DFT results

PBEsol predicts that TeMoO$_{6}$ (P2$_{1}$/m) (keeping the WMoO$_{6}$ lattice) has an average distance from each atom to its closest neighbor of 1.854 Å and a mean bond length between the Te site and its 5 nearest neighbours of 1.907 Å.

r²SCAN predicts that rhombohedral B$_{4}$C has a calculated minimum direct band gap of 1.829 eV. Experiment gives it a band gap of 2.1 eV (rhombohedral, 298 K, listed as direct).

SevenNet-l3i5 (machine-learned potential) predicts that AlGaNP (P3m1) (-0.8% isotropic strain within the (0001) plane) has a strain energy of 0.899 meV per atom and a mean in-plane stress σ$_{∥}$ (positive = tensile) of -1.163 GPa.

PET-OMat-S (machine-learned potential) gives hexagonal SmH$_{3}$O$_{3}$ a volume of 9.4 Å^3/atom.